According to RPBE-D3//r2SCAN+rVV10, acetylacetone (enol) adsorbed on bare tetragonal SrTiO3(001), TiO2-ended (coverage 0.83 per nm², intact) (remark: the real surface's reconstruction is left out; at best metastable, as a reacted form is lower in r2SCAN+rVV10) has an electronic adsorption energy ΔE_ads, exothermic negative of -1.10 eV.
According to r2SCAN+rVV10, MoO2Cl2/AlN(10-10) with Al–F capping on every top Al and N–H capping on every top N (coverage 1.08 per nm², intact) (remark: not checked against measurements) has an electronic adsorption energy ΔE_ads, exothermic negative of -0.89 eV.
At the r2SCAN+rVV10//rev-vdW-DF2 level, Mo(CH2CHCH2)Cp(CO)2 adsorbed on Mo(321) precovered with 1.8 (Cp) per nm² (1.67 nm² cell) (remark: the same calculation in rev-vdW-DF2 missed its lab check on clean surfaces; an adsorbate's ring lies on the surface, and has nearly left its metal; it may split as it lands) shows an adsorbate binding energy (negative = attractive) of -5.87 eV.
According to rev-vdW-DF2//r2SCAN+rVV10, MeOH adsorbed on fluorinated MgO(111), with 13.1 bridging F per nm² (coverage 1.09 per nm², intact) (remark: not checked against measurements) has an electronic adsorption energy ΔE_ads, exothermic negative of -0.16 eV.
According to optB88-vdW//rev-vdW-DF2, BH3 adsorbed on Cl-precovered Ru(0001) with 6.9 Cl atoms per nm² (1.02 nm² cell) (remark: the same calculation in rev-vdW-DF2 missed its lab check on clean surfaces) has an adsorbate binding energy (negative = attractive) of -1.38 eV and a coverage-induced change in adsorption energy from the clean surface (positive if weaker) of 1.38 eV.
According to r2SCAN+rVV10, Sn(NMe2)4 adsorbed on hydroxylated bixbyite In2O3(111), with 3.4 bridging OH per nm² (coverage 0.56 per nm², intact) (remark: not checked against measurements; a bond of the surface opens) has an electronic adsorption energy ΔE_ads, exothermic negative of -2.25 eV.
According to r2SCAN+rVV10//rev-vdW-DF2, the SiHCl3 adsorbate on the Si termination of NbSi2(10-12) with an existing CH3 adlayer (7.8 CH3 nm⁻²) (1.53 nm² cell) (remark: the same calculation in rev-vdW-DF2 missed its lab check on clean surfaces; the surface itself rearranges; may include a further rebuilding of the surface) has an adsorbate binding energy (negative = attractive) of -0.33 eV.
According to optB88-vdW//rev-vdW-DF2, Al(hfac)Cl2 adsorbed on Al/Cu-terminated η2-CuAl(001) (axes b < c < a) (hfac: hexafluoroacetylacetonate) (remark: the same calculation in rev-vdW-DF2 missed its lab check) has an adsorbate binding energy (negative = attractive) of -3.42 eV and a formation energy relative to Al(s), HCl(g), H2O(g), CH4(g), HF(g) and H2(g) of 1.82 eV.
At the optB88-vdW//rev-vdW-DF2 level, CH3 adsorbed on Si-terminated PtSi(011) (b < a < c) precovered with 5.1 F nm⁻² (1.58 nm² cell) (remark: the same calculation in rev-vdW-DF2 missed its lab check on clean surfaces; the surface itself rearranges; the layer rearranges into a higher form than its reference, and a lower one may exist) shows an adsorbate binding energy (negative = attractive) of -2.22 eV and a coverage-induced change in adsorption energy from the clean surface (positive if weaker) of 0.77 eV.
At the r2SCAN+rVV10//rev-vdW-DF2 level, HI adsorbed on Ir(111) precovered with 2.9 PF3 per nm² (1.03 nm² cell) (remark: the same calculation in rev-vdW-DF2 missed its lab check on clean surfaces) shows an adsorbate binding energy (negative = attractive) of -0.88 eV.
At the r2SCAN+rVV10 level, EtOH adsorbed on fluorinated wurtzite ZnO(0001), with 5.6 bridging F per nm² (coverage 0.92 per nm², intact) (remark: not checked against measurements; the slab has an unscreened polarization field; a bond of the surface opens) shows an electronic adsorption energy ΔE_ads, exothermic negative of -1.41 eV.
At the ωB97M-V//r2SCAN+rVV10 level, aniline adsorbed on fluorinated hexagonal La2O3(0001), with 15.0 F per nm² (coverage 0.83 per nm², intact) (remark: not checked against measurements; one of several forms of this termination; the surface is metastable, as it has a lower form) shows an electronic adsorption energy ΔE_ads, exothermic negative of -1.27 eV.